Simulation summary

Formula & Space group & System & Functional & Result \\
\hline
KGdSeS & P2/m & - & PBEsol & transverse acoustic velocity v$_T$ in polycrystalline form 2.346 km s⁻¹; Debye temperature from elastic constants 257.6 K \\
ordered Sn$_{0.6}$Si$_{0.4}$ & R3m & +1.6% uniaxial strain along [11-20], other dimensions held & r2SCAN & E(ε) − E(0) 2.163 meV atom⁻¹; stress along the uniaxial loading direction (positive for tension) 1.606 GPa \\